crystal  case  method  remark  result
gaseous Hf(MeCp)(NMe2)3  name: tris(dimethylamido)(methylcyclopentadienyl)hafnium  binary-encounter-Bethe (BEB) theory on Hartree-Fock orbitals with an ωB97M-V threshold  not checked against measurements; Hartree-Fock's electronic state may differ from DFT's  peak total electron-impact ionization cross section 40.8 Å²; electron energy at the peak of the ionization cross section 75 eV
β-Si$_3$N$_4$(0001) slab with surface densities of 6.0 nm⁻² for Cl and 6.0 nm⁻² for NH  reaction aniline → NHPh* + H* (by N-H scission, opening one of the surface's Si-N bonds), 1.50 nm² surface unit cell  r²SCAN+rVV10  this method missed its lab check on barriers; a higher saddle may lie on the way  activation barrier (from the adsorbed state) 2.76 eV; transition-state energy (relative to the separated reactants) 2.35 eV
gas-phase reaction S(NEtMe)2 → S(NHMe)(NEtMe) + C2H4  -  r²SCAN-D4//PBE0-D3(BJ)  not checked against measurements  reaction enthalpy at 298 K 87.2 kJ/mol
bare RuAl(110)  surface Ru atom (bonded to 6 Al and 4 Ru, and to Cl of the adsorbate; level with the adsorbate-free surface's top heavy atom; one of 2 alike) beside reacted SOCl2 (split into OS (on Al and Ru) and 2 × Cl (on Al and Ru)), coverage 1.00 per nm²  RPBE ΔSCF on r²SCAN+rVV10 geometries  its lab check passed, but had no case like this; other products may be lower  core-level Ru 3d5/2 binding-energy shift (relative to the substrate's own line) -0.03 eV
gas-phase ion-pair formation e⁻ + PH2(NMe2) → PH2⁻ + NMe2⁺ + e⁻  -  PBE0-D3(BJ)//ωB97X-D3(BJ)  not checked against measurements; a ground state's spin is unsure; the ion is taken intact, though it has a lower isomer  thermochemical threshold energy at 0 K 10.21 eV
InGaZnO$_4$ (amorphous, low density, 4.75 g/cm³)  O atom (bonded to 1 Ga and 2 Zn; 2.73 Å from the defect) at an O vacancy (charge 0; the missing O was bonded to 2 In and 1 Ga; nearest metals Ga at 1.4 Å, In at 1.7 Å, In at 2.3 Å, Ga at 3.3 Å and Zn at 3.8 Å)  LAK on r²SCAN geometries  such values missed their lab check; a learned potential made the glass  quadrupole coupling C_Q of ¹⁷O 4.36 MHz
W(110), with half a layer of O in threefold hollows (2×1)  aniline adsorbed, 1.13 nm² cell  r²SCAN+rVV10  -  shortest distance from the molecule's N to the surface's W 2.38 Å; elongation of the molecule's most stretched N-C bond on adsorption 4 %; net Bader charge of the adsorbed molecule 0.15 e
(111)-oriented palladium with a clean surface  etch step CH3F(g) → CH3 (on 1 Pd) + F (on 3 Pd) (CH3F breaking its C-F bond), surface unit cell of 1.05 nm²  transition-state theory on r²SCAN+rVV10  not checked against measurements; r2SCAN+rVV10's magnetism here may be an artefact  log10 of the rate of crossing the barrier in s⁻¹ (from the gas at 1 Torr, per free site, 25 °C) -16.9; log10 of the rate of crossing the barrier in s⁻¹ (from the gas at 1 Torr, per free site, 250 °C) -8.1; log10 of the rate of crossing the barrier in s⁻¹ (from the gas at 1 Torr, per free site, 600 °C) -3.2; log10 of the rate constant of crossing the barrier in s⁻¹ (from the adsorbed state, 25 °C) -12.9; log10 of the rate constant of crossing the barrier in s⁻¹ (from the adsorbed state, 250 °C) -1.9; log10 of the rate constant of crossing the barrier in s⁻¹ (from the adsorbed state, 600 °C) 4.0